At the r²SCAN+rVV10 level, Si(nPr)Cl3 adsorbed on bare monoclinic WO3(001) (not dissociated, surface concentration 0.92E14 cm-2) (remark: at best metastable, as a reacted form is lower in r2SCAN+rVV10) shows a length of the shortest adsorbate-to-surface Cl-W bond of 3.04 Å and a largest adsorption-induced change in Si-Cl bond length of 0.042 Å.

At the r²SCAN+rVV10 level, ClF$_{3}$ on unpassivated, bare W(110) (coverage 0.88 per nm², reacted: split into Cl (on W) and 3 × F (on W), 3 Cl-F bonds opened) shows a length of the shortest adsorbate-to-surface Cl-W bond of 2.48 Å and a length of the shortest adsorbate-to-surface F-W bond of 2.10 Å.